Calculated properties

Compound & Space group & Functional & Calculated band gap in the presence of spin-orbit coupling [eV] \\
\hline
ordered Ba₀.₂₅Ca₁.₇₅Zr₃O₈ & Cm & DFT-HSE06 & 5.39 \\